## dehydrated amorphous SiO$_2$ with strained, exposed Si sites and 1.4 free OH/nm², P atom (bonded to 3 H, and to Si of the surface) of intact adsorbed PH3, coverage 0.69 per nm²
r²SCAN ΔSCF on r²SCAN+rVV10 geometries results
remark: not checked against measurements; one small patch, and a learned potential made the glass; the surface is metastable, as it has a lower form
ΔE$_B$(P 2p3/2) relative to P bound to 3 H in PH$_3$(g): 1.52 eV
P 2p3/2 XPS shift due to initial-state effects, relative to P with 3 bonded H neighbors in PH$_3$ vapor: 2.71 eV
screening contribution to the P 2p3/2 binding energy shift with respect to P bound to 3 H atoms in gaseous PH$_3$: -1.19 eV

## an isolated pair of neutral Cs and Pb atoms, lowest electronic state found
scalar-relativistic r²SCAN results
energy gap between the two lowest electronic configurations found at 0.7 Å: 0.12 eV
energy gap between the two lowest electronic configurations found at 0.8 Å: 0.25 eV
energy gap between the two lowest electronic configurations found at 0.9 Å: 0.08 eV
energy gap between the two lowest electronic configurations found at 1 Å: 0.13 eV
energy gap between the two lowest electronic configurations found at 1.1 Å: 0.81 eV
energy gap between the two lowest electronic configurations found at 2.2 Å: 0.97 eV

## gaseous Co(CO)(NO), name: carbonyl(nitrosyl)cobalt
PBE0-D3(BJ)//ωB97X-D3(BJ) results
remark: not checked against measurements
adiabatic ionisation energy: 7.45 eV
vertical electron affinity (VEA): 1.02 eV
AEA: 1.53 eV

## hafnium zirconium oxide HfZrO$_4$ (Cmmm), Ga$_\text{Hf}$, in the growth that favours it most, with chemical potentials relative to the elements of -3.57 eV for Ga and -9.21 eV for Hf
r²SCAN with HSE06 band edges + a polaron self-interaction correction results
remark: the host itself is unstable; the chemical potentials are unsure; not checked against measurements
formation energy in the 0 charge state with the Fermi level at the valence band maximum: 2.21 eV

## amorphous mixed oxide of indium, gallium and zinc in the atomic proportions 1:1:4, O atom (bonded to 2 In and 1 Ga at 1.87 to 2.17 Å), defect-free, quenched sample 1
HSE06 on r²SCAN geometries results
remark: such values missed their lab check; a learned potential made the glass
electric quadrupole coupling constant C_Q of the O-17 nucleus: 4.06 MHz

## La-Rh compound LaRh$_3$ (R$\bar{3}$m), r2SCAN structure
GGA-PBEsol results
⟨v$_F$⟩: 2.97 ×10⁵ m/s

## Na–Ir pair (neutral atoms, isolated), lowest electronic state found, spin-unrestricted
scalar-relativistic r²SCAN results
difference between the numbers of majority- and minority-spin electrons at 1.5 Å: 0.00
difference between the numbers of majority- and minority-spin electrons at 1.6 Å: 2
difference between the numbers of majority- and minority-spin electrons at 1.8 Å: 2
difference between the numbers of majority- and minority-spin electrons at 2 Å: 2
difference between the numbers of majority- and minority-spin electrons at 2.2 Å: 2

## the aqueous cleavage of the Si-O bond of C8H24O4Si4 (SMILES C[Si]1(C)O[Si](C)(C)O[Si:1](C)(C)[O:2][Si](C)(C)O1, between its mapped atoms) by OH⁻, 3 further explicit waters, etchant at 1 mol/L, associative path
ωB97M-V/SMD//B3LYP-D4 results
remark: this method missed its lab check
ΔE$_{elec}$ of the reactant complex vs. separated reactants: -43.1 kJ mol⁻¹
relative electronic energy of TS1 (Si–O bond forming, separated reactants = 0): 2.4 kJ mol⁻¹
electronic energy ΔE of the addition intermediate referenced to the free reactants: -16.7 kJ mol⁻¹
electronic energy of the silicon–oxygen bond cleavage transition state (TS2) referenced to the infinitely separated reactants: 3.5 kJ mol⁻¹
E$_{el}$(product complex) − E$_{el}$(separated reactants): -57.9 kJ mol⁻¹

## zincite (ZnO), Nb$_\text{Zn}$, charge +3, no free-carrier scattering, 1e20 defects/cm³, 300 K, relaxation-time approximation
PBEsol (partly with r²SCAN force constants) + T-matrix and Boltzmann transport results
remark: the same calculation in r2SCAN missed its lab check on dopants that give free carriers; the defect's scattering is probably a little low; the change in the bonds probably reaches beyond the atoms calculated
phonon frequency at 50% cumulative lattice thermal conductivity: 1.6 THz
phonon mean free path ℓ at which the normalised accumulated κ is 50%: 110 nm

## adsorbed CH$_3$O on the Al/Sc-terminated (111) surface of Al$_3$Sc, 1.16 nm² cell
r²SCAN+rVV10//rev-vdW-DF2 results
remark: not checked against measurements; the surface itself rearranges; at best metastable in rev-vdW-DF2; may be far too high, as forms that rebuild the surface were set aside
Ē_f per adsorbate (θ = 12.1 nm⁻², zero of energy: CH$_4$(g), H$_2$O(g), H$_2$(g)): 0.22 eV

## β-Si$_3$N$_4$(0001) with 6.0 × 10¹⁴ NH$_2$/cm² and 6.0 × 10¹⁴ NH/cm², etch step (*N)2(*NH)SnF + HF(g) → (*N)2SnF2···*NH2 (HF adding across the Sn-N back bond (to *NH); Sn in place of the reacting Si atom), 1.50 nm² cell
r²SCAN+rVV10 results
remark: the saddle may be that of another motion
Sn-F distance at the transition state (a bond that the reaction forms): 2.82 Å
N-H distance at the transition state (a bond that the reaction forms): 1.49 Å
scissile F–H bond length in the transition structure: 1.02 Å

## gas-phase reaction [GaH2(NMe2)]2 → 2 GaH2(NMe2)
PBE0-D3(BJ) results
remark: not checked against measurements
dissociation enthalpy ΔH at 298 K: 183.2 kJ mol⁻¹
reaction entropy at 298 K and 1 bar: 190 J/(mol K)